Computed values

compound; symmetry; functional; photon-energy span of the optically clear window above the lowest-lying plasmon mode [eV]; width of the hyperbolic energy window [eV]; chroma in the L*a*b* color space; CIE 1976 lightness (L*); a* (CIE 1976 L*a*b*); CIELAB yellow-blue coordinate b*
C14H3F4; P-6; r²SCAN; 1.20; 1.44; 22; 24; 8; -20
hexagonal SrPtSb; P-6m2, No. 187; r²SCAN; 0.00; 0.00; 11; 71; 11; 2
rhombohedral NaCu3S8; R-3, No. 148; r²SCAN; 0.00; 0.00; 28; 38; 21; -18
trigonal Ca2YS3; P-3m1, No. 164; r2SCAN+rVV10; 1.84; 0.59; 35; 31; 34; -6